Relaxed structures from a DFT study of the aqueous oxidation of the Al-As bond of AlCl2(H2O)-AsH2 (a cluster model of AlAs) by Br2; 3 further explicit waters, multistep oxidation

They can include metastable forms and fragments. Learned potentials proposed many of the starting structures.

The reactants' complex (1 Al, 1 As, 2 Br, 2 Cl, 10 H and 4 O atoms, singlet), relaxed in B3LYP-D4 in a continuum of water:
20
pbc="F F F"
O -1.199 -0.351 -0.387
Al -1.244 1.436 -0.079
Cl -1.198 1.638 2.132
Cl -3.22 2.092 -0.695
As 0.718 2.465 -1.083
Br 2.856 -1.72 2.664
Br 1.036 -0.189 2.482
O 3.081 -0.033 -1.055
O -2.701 -1.995 0.949
O 0.883 -1.64 -1.123
H -0.346 -0.849 -0.674
H -1.801 -0.99 0.119
H 0.058 2.737 -2.43
H 0.419 3.856 -0.537
H 2.642 0.841 -1.006
H 3.621 -0.083 -0.25
H -3.633 -1.952 0.68
H -2.703 -1.758 1.89
H 1.02 -2.405 -0.543
H 1.714 -1.101 -1.052

The products' complex (1 Al, 1 As, 2 Br, 2 Cl, 10 H and 4 O atoms, singlet), relaxed in B3LYP-D4 in a continuum of water:
20
pbc="F F F"
O 1.714 1.627 0.839
Al -0.027 1.758 -0.033
Cl 0.772 1.315 -2.012
Cl -0.275 3.835 0.57
As -0.737 -2.13 -1.214
Br -2.948 -0.926 -2.308
Br 1.462 -3.466 -0.395
O -0.496 0.403 1.155
O 1.664 -0.912 1.715
O -1.849 1.688 -0.718
H 2.018 0.728 1.123
H 2.475 2.099 0.464
H -0.159 -2.166 -2.622
H -1.443 -3.47 -1.397
H 0.234 -0.216 1.484
H -1.278 -0.14 0.955
H 1.906 -1.192 2.612
H 1.728 -1.711 1.144
H -2.58 1.985 -0.148
H -2.181 0.892 -1.215

An intermediate (1 Al, 1 As, 2 Br, 2 Cl, 10 H and 4 O atoms, singlet), relaxed in B3LYP-D4 in a continuum of water:
20
pbc="F F F"
O 1.182 0.359 0.385
Al -0.718 0.777 0.213
Cl -0.423 2.515 1.628
Cl -2.951 0.908 0.163
As -0.905 -0.478 2.761
Br 2.566 1.052 -2.442
Br -1.264 -2.853 2.984
O -0.415 1.67 -1.443
O -0.807 -0.944 -0.564
O 0.989 -1.864 -2.163
H 1.755 0.475 -0.423
H 1.648 0.807 1.112
H -2.005 -0.052 3.711
H 0.232 -0.387 3.76
H -0.761 2.565 -1.599
H 0.482 1.611 -1.879
H -1.669 -1.219 -0.917
H -0.079 -1.328 -1.171
H 1.567 -1.096 -2.371
H 1.575 -2.517 -1.747

The products' complex (1 Al, 1 As, 2 Br, 2 Cl, 10 H and 4 O atoms, singlet), relaxed in B3LYP-D4 in a continuum of water:
20
pbc="F F F"
O -1.051 1.33 -0.174
Al 0.441 0.779 -1.315
Cl 1.926 -0.062 -2.793
Cl 1.189 2.921 -1.295
As 0.17 -1.565 2.7
Br 2.238 -2.128 4.066
Br -2.442 -1.154 1.36
O -0.826 1.072 -2.782
O 1.549 0.387 0.241
O -0.311 -1.016 -1.104
H -0.933 2.145 0.343
H -1.538 0.683 0.4
H -0.248 -3.025 2.664
H -0.623 -1.253 3.957
H -0.477 1.236 -3.674
H -1.568 1.686 -2.646
H 1.991 1.142 0.667
H 1.17 -0.166 0.96
H -0.948 -1.237 -0.379
H 0.293 -1.772 -1.197
